DFT results

With rev-vdW-DF2, we obtain for Mo_Co in CoSi2(110) (Co/Si-terminated, site depth 1.9 Å) (Mo relaxes off the site) (remark: metastable, as the impurity lies lower away from the site) a height of Mo above the clean surface's top atoms of -1.09 Å, a displacement of Mo from the lattice site of 0.87 Å, a distance from Mo to the nearest Si of 2.43 Å, a Bader charge of Mo of 0.06 e and a largest displacement of a host atom of 1.02 Å.
Calculations on Mo substituting for one Si atom in the top layer of the Ni/Si-terminated NiSi(010) surface (axes b < a < c) with rev-vdW-DF2 yield a height of Mo above the clean surface's top atoms of 0.14 Å, a displacement of Mo from the lattice site of 0.42 Å, a distance from Mo to the nearest Ni of 2.42 Å, a distance from Mo to the nearest Si of 2.65 Å, a Bader charge of Mo of 0.52 e and a largest displacement of a host atom of 0.29 Å.